NiS2 in Pnnm, (100) surface, 9.0 Å film / SOGGA (remark: doubtful: it includes the strain energy of another functional's geometry) / γ_surf: 0.77 J m⁻²
CaAuInGa in Cmc21, (110) surface, 8.3 Å film / PET-OMat-S (machine-learned potential) / γ_surf: 0.74 J m⁻²
beta-LiSn (001), 17.1 Å thick layer / HSE06 (remark: doubtful: it includes the strain energy of another functional's geometry) / γ_surf: 0.73 J m⁻²
ZrCd3 (111) in Pm-3m, 12.5 Å thick layer / HSE06 (remark: doubtful: it includes the strain energy of another functional's geometry) / γ_surf: 1.15 J m⁻²
B19 TiAu (100), 13.8 Å thick layer / AM05 (remark: doubtful: it includes the strain energy of another functional's geometry) / γ_surf: 1.94 J m⁻²
RbPS3 (110) in Immm, 10.7 Å thick layer / r2SCAN+D3(BJ) / γ_surf: 0.17 J m⁻²
HfPtSi2 in Pmn21, (010) surface, 11.4 Å film / r2SCAN+rVV10 (remark: doubtful: it includes the strain energy of another functional's geometry) / γ_surf: 2.07 J m⁻²
Ti2TaMn (110) in P4/mmm, 4.2 Å thick layer / optB88-vdW (remark: doubtful: it includes the strain energy of another functional's geometry) / γ_surf: 2.20 J m⁻²
GaO (010) in Immm, 4.0 Å thick layer / r2SCAN+D3(BJ) / γ_surf: 0.63 J m⁻²
CaFeC (101) in P4/nmm, 12.6 Å thick layer / r²SCAN / γ_surf: 1.41 J m⁻²
HgAs2 (11-20) in P-3m1, 9.2 Å thick layer / GGA-PBEsol / γ_surf: 0.32 J m⁻²
CoPTe (100) in Pmn21, 7.2 Å thick layer / PET-OMat-S (machine-learned potential) / γ_surf: 0.90 J m⁻²
Nb2C (10-10) in P-3m1, 10.8 Å thick layer / LDA (remark: doubtful: it includes the strain energy of another functional's geometry) / γ_surf: 3.40 J m⁻²
YAlC (110) in Cmcm, 6.5 Å thick layer / rMS-RPBEl (remark: doubtful: it includes the strain energy of another functional's geometry) / γ_surf: 1.80 J m⁻²
ScZrRuGa (110) in P4mm, 6.9 Å thick layer / r2SCAN+SOC / γ_surf: 1.77 J m⁻²
CaRhAsF (100) in P4/nmm, 10.0 Å thick layer / HISS (remark: doubtful: it includes the strain energy of another functional's geometry) / γ_surf: 0.72 J m⁻²
ordered Zr0.2Ti0.8 (101) in I4/m, 10.5 Å thick layer / MS-B86bl (remark: doubtful: it includes the strain energy of another functional's geometry) / γ_surf: 1.99 J m⁻²
PtSn4-type IrSn4 (010), 11.5 Å thick layer / HSE06 (remark: doubtful: it includes the strain energy of another functional's geometry) / γ_surf: 0.73 J m⁻²
Co3Al2Si in P4/mmm, (110) surface, 3.9 Å film / GGA-PBEsol / γ_surf: 2.25 J m⁻²
WAlO4 (100) in Cmmm, 9.5 Å thick layer / r2SCAN+SOC / γ_surf: 2.76 J m⁻²
K3BP2 (110) in C2/c, 18.5 Å thick layer / GGA-PBEsol / γ_surf: 0.25 J m⁻²
Sr2PdGe2 (010) in C2/m, 8.8 Å thick layer / r²SCAN / γ_surf: 0.85 J m⁻²
Ca2PtAu (110) in P21/m, 10.2 Å thick layer / HSE06 (remark: doubtful: it includes the strain energy of another functional's geometry) / γ_surf: 0.97 J m⁻²
CaRuCuSi2 in I-4m2, (100) surface, 8.0 Å film / LDA (remark: doubtful: it includes the strain energy of another functional's geometry) / γ_surf: 1.66 J m⁻²
Pt2NiAl4 (10-10) in R-3m, 6.0 Å thick layer / LDA (remark: doubtful: it includes the strain energy of another functional's geometry) / γ_surf: 1.90 J m⁻²
SrAgBi in P4/nmm, (001) surface, 7.5 Å film / PET-OMAD-S (machine-learned potential) / γ_surf: 0.24 J m⁻²
CaAg2Ge2 (100) in I4/mmm, 8.6 Å thick layer / r2SCAN+rVV10 (remark: doubtful: it includes the strain energy of another functional's geometry) / γ_surf: 1.17 J m⁻²
SrCuBi (11-20) in R3m, 9.1 Å thick layer / r2SCAN+SOC (remark: doubtful: it includes the strain energy of another functional's geometry) / γ_surf: 0.68 J m⁻²
Fe2Pd8Al (001) in C2/m, 11.6 Å thick layer / r²SCAN / γ_surf: 1.84 J m⁻²
Ta2Fe3Co in P63/mmc, (10-10) surface, 12.2 Å film / LDA (remark: doubtful: it includes the strain energy of another functional's geometry) / γ_surf: 3.63 J m⁻²
La2Fe2O3S2 (100) in I4/mmm, 7.9 Å thick layer / SevenNet-0 (machine-learned potential) / γ_surf: 0.79 J m⁻²
Np (100) in P4/nmm, 6.8 Å thick layer / r2SCAN+SOC (remark: doubtful: it includes the strain energy of another functional's geometry) / γ_surf: 1.93 J m⁻²